Calculated properties

According to r2SCAN, a Ga atom (neighbours O at 1.83, 1.86 and 1.86 Å; H at 1.63 Å; nearest metal Zn at 2.90 Å; 1.63 Å from the defect) at an O vacancy holding one H (charge +1; as H on metal; the missing O was bonded to 2 In, 1 Ga and 1 Zn; nearest metals Ga at 1.8 Å, In at 2.2 Å, In at 2.3 Å, Zn at 2.4 Å and In at 3.6 Å) in amorphous InGaZnO4 (cooled at 270 K/ps) (remark: not checked against measurements; a learned potential made the glass; without the cell's charged background, about 0.2 eV higher per unit of positive charge; with the core hole its sign may differ) has an initial-state Ga 1s binding-energy shift (relative to its element's mean in the defect-free film) of 0.32 eV and an initial-state Ga 1s binding-energy shift (relative to the same atom without the defect) of 0.47 eV.